Computed values

formula	space group	method	result
Zr2Cu2Zn	P4/mbm	r2SCAN meta-GGA	zirconium 4d density of states at the Fermi energy per eV per zirconium atom 1.45; copper 3d density of states at the Fermi energy per eV per copper atom 0.15; zinc 3d density of states at the Fermi energy per eV per zinc atom 0.014
Ba2Pt6GaSb	#12	r2SCAN meta-GGA	barium 5d density of states at the Fermi energy per eV per barium atom 0.15; platinum 5d density of states at the Fermi energy per eV per platinum atom 0.24; gallium 4s density of states at the Fermi energy per eV per gallium atom 0.019; gallium 4p density of states at the Fermi energy per eV per gallium atom 0.26; antimony 5s density of states at the Fermi energy per eV per antimony atom 0.040; antimony 5p density of states at the Fermi energy per eV per antimony atom 0.40